First-principles data

- interstitial N in a stack with an a-Al$_2$O$_3$ dielectric and Mo(110) top and bottom electrodes, 1.3 Å from the outermost electrode layer at interface 1, areal density 8.9×10¹³ cm⁻²: r2SCAN (remark: one site in one model; not checked against measurements) E^f at E$_F$ of the metal electrode, vs. N$_2$ molecules -1.74 eV